Simulation summary

- Cr1 Li2 Se2 (space group P-4m2, #115): SevenNet-0 (machine-learned potential) volume per atom 22 Å3/atom
- D03-ordered triiron aluminide: r2SCAN volume per atom 12 Å3/atom